First-principles data

DD-RSH-CAM predicts that the Re_Hf defect in 1T-hafnium disulfide [P-3m1, no. 164] has a nearest-neighbor Re-S distance (charge state 0) of 2.45 Å, a magnitude of the Re displacement from its lattice site for defect charge 0 of 0.01 Å, a nearest-neighbor Re-S distance (charge state -1) of 2.45 Å and a magnitude of the Re displacement from its lattice site for defect charge -1 of 0.04 Å.